Computed values

At the r2SCAN level, Sc3YAl8 intermetallic (P3m1, no. 156) shows a density of 3.280 g/cm³, a mean distance to the nearest neighbour of 2.814 Å, a lattice constant a of 5.377 Å, a lattice constant c of 8.888 Å and a mean distance from the Sc site to its 16 nearest neighbours of 3.192 Å.
At the PBEsol level, SrSe4 (C2/c) shows a density of 5.288 g/cm³, a mean distance to the nearest neighbour of 2.620 Å, a lattice constant a of 5.961 Å, a lattice constant b of 10.97 Å, a lattice constant c of 7.764 Å and a β of the conventional cell of 93.61 °.
At the PBEsol level, Mg3Hf4Zr2N3 (magnesium hafnium zirconium nitride) (P-1, no. 2) shows a density of 8.180 g/cm³, a mean distance to the nearest neighbour of 2.457 Å, a lattice constant a of 5.570 Å, a lattice constant b of 5.573 Å, a lattice constant c of 7.863 Å and a mean distance from Zr to its 3 nearest neighbours of 2.257 Å.
At the r²SCAN+D3(BJ) level, VSnS3Se (Pm, no. 6) shows a density of 4.463 g/cm³, a mean distance to the nearest neighbour of 2.448 Å, a lattice constant a of 5.790 Å, a lattice constant b of 3.497 Å, a lattice constant c of 6.336 Å and a β of the conventional cell of 90.20 °.